{"formula": "low-density a-InGaZnO4 (ρ = 5.53 g/cm³)", "case": "Zn atom (bonded to 3 O; to 4 O without the defect; 3.23 Å from the defect) at an O vacancy holding one H (charge +1; as H on metal; the missing O was bonded to 2 In and 1 Ga; nearest metals In at 2.0 Å, In at 2.2 Å, Ga at 2.9 Å, Ga at 3.1 Å and Zn at 3.2 Å)", "xc": "r2SCAN meta-GGA", "remark": "not checked against measurements; a learned potential made the glass; without the cell's charged background, about 0.2 eV higher per unit of positive charge; with the core hole its sign may differ", "initial-state zinc 1s core-electron binding energy minus its mean value in the film without defects [eV]": 0.73, "Zn 1s BE shift (initial state only, same atom, defective minus pristine) [eV]": 0.19}
{"formula": "amorphous In-Ga-Zn-O (In:Ga:Zn = 4:2:3)", "case": "Zn atom (bonded to 5 O; 3.08 Å from the defect) at an O vacancy holding one H (charge -1; as H on metal; the missing O was bonded to 2 In and 1 Zn; nearest metals In at 1.7 Å, In at 2.1 Å, Zn at 2.1 Å, In at 3.4 Å and In at 3.5 Å)", "xc": "r2SCAN meta-GGA", "remark": "not checked against measurements; a learned potential made the glass; metals trap two of the electrons, and in HSE06 such forms are almost never as stable as charge +1; without the cell's charged background, about 0.2 eV higher per unit of positive charge; with the core hole its sign may differ", "initial-state zinc 1s core-electron binding energy minus its mean value in the film without defects [eV]": -0.56, "Zn 1s BE shift (initial state only, same atom, defective minus pristine) [eV]": 0.30}
{"formula": "amorphous In-Ga-Zn oxide (In:Ga:Zn = 2:1:1)", "case": "Zn atom (bonded to 5 O; 2.62 Å from the defect) at an O vacancy holding one H (charge -1; as H on metal; the missing O was bonded to 1 In, 1 Ga and 1 Zn; nearest metals In at 2.2 Å, In at 2.6 Å, Ga at 3.3 Å, Zn at 3.6 Å and Ga at 3.8 Å)", "xc": "r2SCAN meta-GGA", "remark": "not checked against measurements; a learned potential made the glass; it may ionize in a larger cell; metals trap two of the electrons, and in HSE06 such forms are almost never as stable as charge +1; includes a lasting rearrangement of the glass; without the cell's charged background, about 0.2 eV higher per unit of positive charge; with the core hole its sign may differ", "initial-state zinc 1s core-electron binding energy minus its mean value in the film without defects [eV]": -0.14, "Zn 1s BE shift (initial state only, same atom, defective minus pristine) [eV]": 0.15}
{"formula": "a-In-Zn-O (cation ratio In:Zn = 1:3)", "case": "Zn atom (bonded to 4 O; 3.58 Å from the defect) at interstitial H (charge -1; as a hydroxyl; nearest metals Zn at 2.4 Å, In at 2.5 Å, Zn at 2.6 Å, In at 2.6 Å and Zn at 2.8 Å)", "xc": "r2SCAN meta-GGA", "remark": "not checked against measurements; a learned potential made the glass; metals trap two of the electrons, and in HSE06 such forms are almost never as stable as charge +1; includes a lasting rearrangement of the glass; without the cell's charged background, about 0.2 eV higher per unit of positive charge; with the core hole its sign may differ", "initial-state zinc 1s core-electron binding energy minus its mean value in the film without defects [eV]": 0.22, "Zn 1s BE shift (initial state only, same atom, defective minus pristine) [eV]": 0.03}
{"formula": "a-Ga-Zn-O (cation ratio Ga:Zn = 1:1)", "case": "Zn atom (bonded to 5 O; 3.71 Å from the defect) at interstitial H (charge -1; as a hydroxyl; nearest metals Ga at 2.4 Å, Ga at 2.5 Å, Zn at 2.5 Å, Ga at 2.7 Å and Ga at 2.9 Å)", "xc": "r2SCAN meta-GGA", "remark": "not checked against measurements; a learned potential made the glass; metals trap two of the electrons, and in HSE06 such forms are almost never as stable as charge +1; includes a lasting rearrangement of the glass; without the cell's charged background, about 0.2 eV higher per unit of positive charge; with the core hole its sign may differ", "initial-state zinc 1s core-electron binding energy minus its mean value in the film without defects [eV]": -0.29, "Zn 1s BE shift (initial state only, same atom, defective minus pristine) [eV]": 0.05}
{"formula": "a-In-Zn-O (cation ratio In:Zn = 1:2)", "case": "Zn atom (bonded to 5 O; 3.29 Å from the defect) at interstitial H (charge +1; as a hydroxyl; nearest metals Zn at 2.5 Å, Zn at 2.6 Å, In at 2.6 Å, In at 2.6 Å and Zn at 2.8 Å)", "xc": "r2SCAN meta-GGA", "remark": "not checked against measurements; a learned potential made the glass; without the cell's charged background, about 0.2 eV higher per unit of positive charge; with the core hole its sign may differ", "initial-state zinc 1s core-electron binding energy minus its mean value in the film without defects [eV]": 0.11, "Zn 1s BE shift (initial state only, same atom, defective minus pristine) [eV]": 0.11}
{"formula": "amorphous In-Ga-Zn-O (In:Ga:Zn = 1:1:2)", "case": "Zn atom (bonded to 4 O; 3.99 Å from the defect) at interstitial H (charge -1; as a hydroxyl; nearest metals Zn at 2.4 Å, Zn at 2.5 Å, In at 2.7 Å, Zn at 2.8 Å and Zn at 3.3 Å)", "xc": "r2SCAN meta-GGA", "remark": "not checked against measurements; a learned potential made the glass; metals trap two of the electrons, and in HSE06 such forms are almost never as stable as charge +1; includes a lasting rearrangement of the glass; without the cell's charged background, about 0.2 eV higher per unit of positive charge; with the core hole its sign may differ", "initial-state zinc 1s core-electron binding energy minus its mean value in the film without defects [eV]": -0.23, "Zn 1s BE shift (initial state only, same atom, defective minus pristine) [eV]": 0.18}
{"formula": "amorphous In-Ga-Zn oxide (In:Ga:Zn = 1:3:2)", "case": "Zn atom (bonded to 4 O; 3.71 Å from the defect) at interstitial H (charge -1; as a hydroxyl; nearest metals Ga at 2.4 Å, Ga at 2.5 Å, Zn at 2.6 Å, Zn at 2.7 Å and In at 2.8 Å)", "xc": "r2SCAN meta-GGA", "remark": "not checked against measurements; a learned potential made the glass; metals trap two of the electrons, and in HSE06 such forms are almost never as stable as charge +1; without the cell's charged background, about 0.2 eV higher per unit of positive charge; with the core hole its sign may differ", "initial-state zinc 1s core-electron binding energy minus its mean value in the film without defects [eV]": 0.08, "Zn 1s BE shift (initial state only, same atom, defective minus pristine) [eV]": 0.18}
{"formula": "amorphous In-Ga-Zn-O (In:Ga:Zn = 1:1:4)", "case": "Zn atom (bonded to 4 O; 2.95 Å from the defect) at an O vacancy holding one H (charge +1; as H on metal; the missing O was bonded to 1 In, 1 Ga and 1 Zn; nearest metals In at 1.8 Å, Zn at 2.5 Å, Ga at 2.6 Å, In at 3.2 Å and Zn at 3.4 Å)", "xc": "r2SCAN meta-GGA", "remark": "not checked against measurements; a learned potential made the glass; without the cell's charged background, about 0.2 eV higher per unit of positive charge; with the core hole its sign may differ", "initial-state zinc 1s core-electron binding energy minus its mean value in the film without defects [eV]": 0.13, "Zn 1s BE shift (initial state only, same atom, defective minus pristine) [eV]": -0.04}
{"formula": "amorphous In-Zn oxide (In:Zn = 1:1)", "case": "Zn atom (bonded to 4 O; 3.13 Å from the defect) at an O vacancy (charge 0; the missing O was bonded to 4 In; nearest metals In at 1.7 Å, In at 2.2 Å, In at 2.3 Å, In at 2.6 Å and Zn at 3.1 Å)", "xc": "r2SCAN meta-GGA", "remark": "not checked against measurements; a learned potential made the glass; includes a lasting rearrangement of the glass; with the core hole its sign may differ", "initial-state zinc 1s core-electron binding energy minus its mean value in the film without defects [eV]": -0.04, "Zn 1s BE shift (initial state only, same atom, defective minus pristine) [eV]": 0.02}
{"formula": "amorphous In-Ga-Zn oxide (In:Ga:Zn = 5:1:6)", "case": "Zn atom (bonded to 4 O; 3.26 Å from the defect) at an O vacancy (charge +2; the missing O was bonded to 2 In and 1 Ga; nearest metals In at 2.2 Å, Ga at 2.5 Å, Zn at 3.2 Å, Zn at 3.3 Å and In at 3.3 Å)", "xc": "r2SCAN meta-GGA", "remark": "not checked against measurements; a learned potential made the glass; includes a lasting rearrangement of the glass; without the cell's charged background, about 0.2 eV higher per unit of positive charge; with the core hole its sign may differ", "initial-state zinc 1s core-electron binding energy minus its mean value in the film without defects [eV]": -0.03, "Zn 1s BE shift (initial state only, same atom, defective minus pristine) [eV]": -0.02}
{"formula": "amorphous In-Ga-Zn-O (In:Ga:Zn = 1:3:6)", "case": "Zn atom (bonded to 4 O; 2.74 Å from the defect) at interstitial H (charge -1; as a hydroxyl; nearest metals Zn at 2.4 Å, Zn at 2.4 Å, Zn at 2.6 Å, Zn at 2.7 Å and In at 2.7 Å)", "xc": "r2SCAN meta-GGA", "remark": "not checked against measurements; a learned potential made the glass; it may ionize in a larger cell; metals trap two of the electrons, and in HSE06 such forms are almost never as stable as charge +1; without the cell's charged background, about 0.2 eV higher per unit of positive charge; with the core hole its sign may differ", "initial-state zinc 1s core-electron binding energy minus its mean value in the film without defects [eV]": -0.04, "Zn 1s BE shift (initial state only, same atom, defective minus pristine) [eV]": -0.10}
{"formula": "amorphous In-Ga-Zn oxide (In:Ga:Zn = 2:1:3)", "case": "Zn atom (bonded to 4 O; to 5 O without the defect; 2.30 Å from the defect) at interstitial H (charge -1; as a hydroxyl; nearest metals Zn at 2.3 Å, Zn at 2.4 Å, Zn at 2.5 Å, In at 2.5 Å and Zn at 2.7 Å)", "xc": "r2SCAN meta-GGA", "remark": "not checked against measurements; a learned potential made the glass; it may ionize in a larger cell; metals trap two of the electrons, and in HSE06 such forms are almost never as stable as charge +1; includes a lasting rearrangement of the glass; without the cell's charged background, about 0.2 eV higher per unit of positive charge; with the core hole its sign may differ", "initial-state zinc 1s core-electron binding energy minus its mean value in the film without defects [eV]": -0.04, "Zn 1s BE shift (initial state only, same atom, defective minus pristine) [eV]": 0.21}
{"formula": "a-Ga-Zn-O (cation ratio Ga:Zn = 1:5)", "case": "Zn atom (bonded to 4 O; 3.32 Å from the defect) at an O vacancy holding one H (charge -1; as H on metal; the missing O was bonded to 1 Ga and 3 Zn; nearest metals Zn at 1.4 Å, Zn at 1.9 Å, Zn at 2.0 Å, Ga at 2.3 Å and Zn at 3.3 Å)", "xc": "r2SCAN meta-GGA", "remark": "not checked against measurements; a learned potential made the glass; it may ionize in a larger cell; metals trap two of the electrons, and in HSE06 such forms are almost never as stable as charge +1; without the cell's charged background, about 0.2 eV higher per unit of positive charge; with the core hole its sign may differ", "initial-state zinc 1s core-electron binding energy minus its mean value in the film without defects [eV]": -0.11, "Zn 1s BE shift (initial state only, same atom, defective minus pristine) [eV]": -0.11}
{"formula": "amorphous In-Zn oxide (In:Zn = 2:1)", "case": "Zn atom (neighbours O at 1.94, 1.95 and 1.97 Å; H at 1.78 Å; nearest metal Zn at 2.97 Å; 1.78 Å from the defect) at an O vacancy holding two H (charge 0; as two H on metals; the missing O was bonded to 2 In and 2 Zn; nearest metals In at 2.1 Å, Zn at 2.2 Å, Zn at 2.3 Å, In at 2.3 Å and Zn at 3.3 Å)", "xc": "r2SCAN meta-GGA", "remark": "not checked against measurements; a learned potential made the glass; with the core hole its sign may differ", "initial-state zinc 1s core-electron binding energy minus its mean value in the film without defects [eV]": 0.48, "Zn 1s BE shift (initial state only, same atom, defective minus pristine) [eV]": 0.57}
{"formula": "amorphous In-Ga-Zn-O (In:Ga:Zn = 2:2:1)", "case": "Zn atom (bonded to 4 O; 2.32 Å from the defect) at interstitial H (charge +1; as a hydroxyl; nearest metals Zn at 2.3 Å, In at 2.5 Å, Zn at 2.6 Å, In at 2.6 Å and In at 2.8 Å)", "xc": "r2SCAN meta-GGA", "remark": "not checked against measurements; a learned potential made the glass; without the cell's charged background, about 0.2 eV higher per unit of positive charge; with the core hole its sign may differ", "initial-state zinc 1s core-electron binding energy minus its mean value in the film without defects [eV]": 0.06, "Zn 1s BE shift (initial state only, same atom, defective minus pristine) [eV]": 0.17}
{"formula": "amorphous In-Ga-Zn-O (In:Ga:Zn = 3:1:2)", "case": "Zn atom (bonded to 4 O; 3.97 Å from the defect) at an O vacancy (charge 0; the missing O was bonded to 3 In and 1 Zn; nearest metals Zn at 1.5 Å, In at 2.0 Å, In at 2.4 Å, In at 2.7 Å and In at 3.4 Å)", "xc": "r2SCAN meta-GGA", "remark": "not checked against measurements; a learned potential made the glass; includes a lasting rearrangement of the glass; with the core hole its sign may differ", "initial-state zinc 1s core-electron binding energy minus its mean value in the film without defects [eV]": 0.11, "Zn 1s BE shift (initial state only, same atom, defective minus pristine) [eV]": 0.11}
{"formula": "amorphous In-Ga-Zn-O (In:Ga:Zn = 3:2:1)", "case": "Zn atom (bonded to 4 O; 3.75 Å from the defect) at an O vacancy holding one H (charge +1; as H on metal; the missing O was bonded to 3 In and 1 Ga; nearest metals Ga at 2.1 Å, In at 2.2 Å, In at 2.3 Å, In at 2.6 Å and Zn at 3.6 Å)", "xc": "r2SCAN meta-GGA", "remark": "not checked against measurements; a learned potential made the glass; without the cell's charged background, about 0.2 eV higher per unit of positive charge; with the core hole its sign may differ", "initial-state zinc 1s core-electron binding energy minus its mean value in the film without defects [eV]": 0.59, "Zn 1s BE shift (initial state only, same atom, defective minus pristine) [eV]": 0.08}